Computed values

pyrochlore Ca$_{2}$Ta$_{2}$O$_{7}$, [111] axis strained uniaxially by -1.5% | r²SCAN | static dielectric constant 63.8 [experiment: unstrained Ca2Ta2O7 (monoclinic weberite polytype): static permittivity = 22.6 (ceramic, microwave frequency, corrected for porosity)]
NaBrF$_{2}$ (P6$_{3}$/mmc, no. 194), uniaxial strain ∥ [0001]: -1.5%, transverse dimensions constant | PBEsol | static dielectric constant 6.2
Na2TiSe3 (Imm2) | PBEsol | static dielectric constant 7.5
Rb2TeCl4I2 (I4/m) | r²SCAN | static dielectric constant 7.3
Ba2AuP (Fm-3m), -0.75% biaxial strain in the (111) plane | r²SCAN | static dielectric constant 32.4
CsKRb$_{2}$Mg$_{4}$P$_{4}$ (I4mm, no. 107) | r2SCAN+D3(BJ)-ATM | static dielectric constant 10.1
thortveitite (Sc2Si2O7) (C2/m), -1.5% biaxial strain in the (100) plane | PBEsol | static dielectric constant 10.3
B2PAs (I-42d), -1.5% uniaxial strain along [110] | PBEsol (remark: doubtful) | static dielectric constant 9.8
K2HfH6 (P-62m), +1.5% biaxial strain in the (0001) plane | r²SCAN | static dielectric constant 7.1
LiPbTeF (P4/nmm), at 6 GPa | PBEsol (remark: doubtful) | static dielectric constant 28.6
TaPO$_{5}$ (P4/nmm, no. 129), in the TaSbO$_{5}$ lattice | r2SCAN+D3(BJ) | static dielectric constant 22.3
ZnBeSe$_{2}$ (I-42d, no. 122), sheared by +4.5% between the [110] and [001] axes | r2SCAN+D3(BJ) | static dielectric constant 8.5
rhombohedral BiAlO$_{3}$, under biaxial strain of +0.8% in the (11-20) plane | r²SCAN | static dielectric constant 43.4 [experiment: unstrained BiAlO3 (rhombohedral, R3c): static permittivity = 94.2 (ceramic, 298 K)]
CsClF6 (R-3), +0.8% biaxial strain in the (0001) plane | PBEsol | static dielectric constant 9.5
LiAlTe$_{2}$ (P-3m1, no. 164) | PBEsol | static dielectric constant 21.2
Cu$_{3}$VS$_{3}$Se (R3m, no. 160), [11-20] axis strained uniaxially by +1.5% | PBEsol | static dielectric constant 8.3
La$_{4}$Sc$_{2}$O$_{9}$ (P3m1, no. 156) | PBEsol | static dielectric constant 29.9
KNaO (P4/nmm, no. 129) | r2SCAN+D3(BJ)-ATM | static dielectric constant 10.7
Ca$_{2}$AuO$_{2}$Br (R-3m, no. 166), -4.5% biaxial (0001) strain at constant perpendicular cell length | PBEsol | static dielectric constant 8.3
CsRbAuCl (R3m, no. 160) | r2SCAN+D4 | static dielectric constant 5.5
NaZnCdAlSe$_{3}$S (P1, no. 1) | r²SCAN | static dielectric constant 8.4
Sr$_{4}$As$_{2}$BrI (R-3m, no. 166) | PBEsol | static dielectric constant 12.6
BaScGeF (P4/nmm), +2% biaxial strain in the (110) plane | r²SCAN (remark: doubtful) | static dielectric constant 19.7
PtF$_{4}$ (Fdd2, no. 43) | r²SCAN | static dielectric constant 4.5
Ruddlesden-Popper Ba2SnO4 (I4/mmm), +1% uniaxial strain along [110] | PBEsol | static dielectric constant 20.6
LaYO$_{2}$Te (I4mm, no. 107) | r2SCAN+D3(BJ) | static dielectric constant 20.7
Rb$_{3}$ScAl$_{2}$Sb$_{3}$H$_{3}$ (R3, no. 146) | PBEsol | static dielectric constant 10.6
MgZn2Ga2O6 (R3m) | PBEsol | static dielectric constant 11.8
K$_{2}$YO$_{6}$Cl (Fm-3m, no. 225) | PBEsol (remark: doubtful) | static dielectric constant 24.3
enargite-type Cu$_{3}$PS$_{4}$, under biaxial strain of +1.6% in the (001) plane | r²SCAN | static dielectric constant 10.2
AlInN$_{2}$ (P-4m2, no. 115) | PBEsol+D4 (remark: doubtful) | static dielectric constant 10.7
Ca$_{2}$NF (Fd-3m, no. 227) | r²SCAN | static dielectric constant 16.9